Simulation summary

When tetragonal Rb2CaCl2Br2 (#139) is calculated with r2SCAN, the lowest zone-centre optic mode frequency (negative when imaginary) is 40.39 cm-1. When HfTa2Co3Zn6 (Cmm2) is calculated with PBEsol, the Debye temperature derived from elastic moduli is 335.2 K. When monoclinic Hf5Zr3N8 (#10) (-0.75% biaxial strain in the (001) plane) is calculated with r2SCAN, the a-axis length is 5.532 Å, the lattice constant b is 3.182 Å, the lattice parameter c is 10.71 Å, the density is 11.43 g/cm^3, the mean nearest-neighbour (NN) spacing is 2.242 Å and the minimum first-shell coordination distance d_min of Hf is 2.225 Å. When rhombohedral Ba2IrAu (#160) is calculated with PBEsol (remark: doubtful: the average over energy may be far from the value at the Fermi level itself, and can even change the other way), the D(E) averaged from about 0.2 eV below to about 0.2 eV above E_F is 0.667 states/eV per atom. When trigonal RuAgF6 (#163) (at 5 GPa) is calculated with HSE06, the max. atomic spin moment m_s is 1.854 Bohr magnetons. When Zn4S2SeTe (Ama2) is calculated with PET-OMAD-S (machine-learned potential), the isotropic aggregate V_S is 2.359 km/s and the Debye temperature derived from elastic moduli is 279.9 K. We ran PBEsol on Ta5W3 (P4/mmm) and found that its V/N is 16.8 Å^3/atom. When trigonal SrCaMgH6 (#156) is calculated with PET-MAD-S 1.6 (machine-learned potential), the arithmetic mean of the Voigt and Reuss shear moduli is 35.41 GPa, the isotropic Young's modulus in the Voigt–Reuss–Hill (VRH) scheme is 85.45 GPa, the elastic stiffness coefficient c11 is 91.15 GPa, the elastic stiffness coefficient c12 is 26.57 GPa, the elastic stiffness coefficient c13 is 25.75 GPa and the elastic stiffness coefficient c33 is 98.39 GPa.